{"formula": "α-quartz SiO2(10-10) with 7.6 vicinal silanols per nm²", "case": "etch step (*O)2SiF2 + HF(g) → (*O)SiF3 + *OH (HF breaking the Si-O back bond; once the site has reacted with 1 HF), 1.31 nm² cell", "xc": "r²SCAN+rVV10", "Si-F distance at the transition state (a bond that the reaction forms) [Å]": 1.97, "O-H distance at the transition state (a bond that the reaction forms) [Å]": 1.13, "F-H distance at the transition state (a bond that the reaction breaks) [Å]": 1.23, "Si-O distance at the transition state (a bond that the reaction breaks) [Å]": 1.73, "lower bound on the transition state's imaginary frequency [cm-1]": 561}